Task: estimate the r2SCAN+rVV10 result for a Sn atom (in C3H9Sn; bonded to 3 C, and to O of the surface) of the adsorbed product of the step O-H* + SnMe4 → O-SnMe3* + CH4 on hydroxylated w-ZnO(0001) with a bridging OH coverage of 5.6 nm⁻² (surface concentration Γ = 0.92 nm⁻²) (remark: the slab has an unscreened polarization field; the product may have lower forms).
Answer: minimum bond distance r$_{min}$(Sn–C) 2.15 Å, largest bonded Sn–C distance 2.16 Å, bond length between adsorbate Sn and surface O 1.97 Å and vertical distance above the highest heavy atom of the adsorbate-free surface 1.8 Å